First-principles data

- Au4MnGa (space group Cmmm): MACE-MPA-0 (machine-learned potential) V/N 17.3 Å^3/atom
- cubic K₂TaAlO₆ (space group Fm3̄m, cubic), -3% uniaxial strain parallel to [001]: r2SCAN V/N 11.7 Å^3/atom
- NbSn2Se2S4 (space group C2/m), -1.5% biaxial strain in the (001) plane: r2SCAN+D3(BJ) V/N 22.9 Å^3/atom
- cubic Ca₂C (space group Fm3̄m, cubic): WC V/N 20.0 Å^3/atom
- BaCr2O5 (space group Pmmn), +4.5% uniaxial strain along [001]: MACE-MPA-0 (machine-learned potential) (remark: doubtful: this method may have relaxed the cell to another structure than the given one) V/N 15.3 Å^3/atom
- rhombohedral Cd₂Ga₂O₅ (space group R3m, rhombohedral): BEEF-vdW V/N 13.3 Å^3/atom
- monoclinic BaSeP₂O₈ (space group C2/m, monoclinic): AM05 V/N 14.1 Å^3/atom
- hexagonal MnPdP (space group P6̄2m, hexagonal): HSE06 (remark: not the ground state) V/N 14.9 Å^3/atom
- orthorhombic WTiSi₂ (space group Pmn2₁, orthorhombic), -2.4% (010) biaxial strain: PET-MAD-S 1.6 (machine-learned potential) (remark: doubtful: it relaxed to a cell whose proportions differ from the given one's by over 8%) V/N 13.9 Å^3/atom
- cubic barium aluminum niobate (space group Fm3̄m, cubic): vdW-DF2 V/N 13.6 Å^3/atom
- IrNiCu9Al (space group P3m1): PET-OMat-S (machine-learned potential) V/N 12.2 Å^3/atom
- tetragonal Ba₂LiAg₃Sn₄ (space group P4̄m2, tetragonal): PET-OMat-S (machine-learned potential) V/N 27.6 Å^3/atom
- rhombohedral CuAuSn₆ (space group R3̄, rhombohedral): HISS V/N 24.2 Å^3/atom
- KNdO2 (space group R-3m), +1% biaxial strain in the (10-10) plane: MACE-MPA-0 (machine-learned potential) V/N 18.7 Å^3/atom
- rhombohedral ordered TaSi₁.₅Ge₁.₅C (space group R3m, rhombohedral): r2SCAN V/N 16.4 Å^3/atom
- orthorhombic SnSi₂O₆ (space group C222, orthorhombic), -2.4% (001) biaxial strain: PBEsol V/N 16.0 Å^3/atom